At the r²SCAN-D4/SMD//B3LYP-D4 level, the oxidation of the Ge–Si bond in Ge(OSiH$_{3}$)$_{2}$(SiH$_{3}$)-SiH$_{3}$ (a cluster model of native-oxide-covered SiGe) by aqueous H$_{2}$O$_{2}$ (3 additional explicit water molecules, 1 M etchant, stepwise oxidation) (remark: this method missed its lab check) shows a Gibbs energy of the first intermediate relative to the separated reactants (with the bond whole, 25 °C) of 67.5 kJ/mol, a Gibbs energy of the second intermediate relative to the separated reactants (with the bond broken and nothing in its place, 25 °C) of 50.2 kJ/mol and a Gibbs energy of the third transition state relative to the separated reactants (Ge-O forms, O-O breaks and 2 H transfers, 25 °C) of 73.8 kJ/mol. According to DLPNO-CCSD(T)/CBS//B3LYP-D4 plus ωB97M-V/SMD solvation, the aqueous cleavage of the Si-Si bond of SiF3-SiH2CH3 (a cluster model of carbon-doped silicon) by F⁻ (associative pathway, 3 additional explicit waters, etchant concentration 1 mol/L) (remark: this method missed its lab check) has a Gibbs energy of the first intermediate relative to the separated reactants (adduct, 25 °C) of -12.9 kJ/mol, a Gibbs energy of the second transition state relative to the separated reactants (Si-O forms, 25 °C) of 15.8 kJ/mol, a Gibbs energy of the second intermediate relative to the separated reactants (adduct, 25 °C) of 15.3 kJ/mol, a Gibbs energy of the third transition state relative to the separated reactants (Si-Si breaks and H transfer, 25 °C) of 95.4 kJ/mol and a Gibbs energy of the product complex relative to the separated reactants (25 °C) of -132.0 kJ/mol. At the PBE0-D3(BJ)/SMD//B3LYP-D4 level, WO$_{3}$ etching by aqueous HF$_{2}$⁻ plus NH$_{4}$⁺ (cluster WO$_{2}$(OH)-OWO$_{2}$OH, W-O bond broken) (explicit solvation by 3 extra waters, 1 molar etchant in preassociated form, bond from metal to entering group formed first) (remark: this method missed its lab check; includes the metal's uptake of water; the metal may hold too few waters; forms with a further bridge, which can be much lower, were left out) shows a Gibbs energy of the first intermediate relative to the separated reactants (with the bond whole and a new group other than water on the metal, 25 °C) of -55.5 kJ/mol, a Gibbs energy of the second intermediate relative to the separated reactants (with the bond whole and a new group other than water on the metal, 25 °C) of -83.1 kJ/mol and a Gibbs energy of the product complex relative to the separated reactants (25 °C) of -47.4 kJ/mol. According to LC-ωPBE-D3(BJ)/SMD//B3LYP-D4, Ti-O scission by HO$_{2}$⁻(aq) (no O-O scission in the anion, TiO$_{2}$ modeled as the cluster Ti(OH)$_{3}$-OTi(OH)$_{3}$) (3 additional explicit waters, etchant concentration 1 mol/L, via initial coordination of the entering group to the metal) (remark: this method missed its lab check; includes the metal's uptake of water; the metal may hold too few waters; forms with a further bridge, which can be much lower, were left out) has a Gibbs energy of the first intermediate relative to the separated reactants (with the bond whole and a new group other than water on the metal, 25 °C) of -23.7 kJ/mol and a Gibbs energy of the second transition state relative to the separated reactants (H transfer, 25 °C) of -28.0 kJ/mol.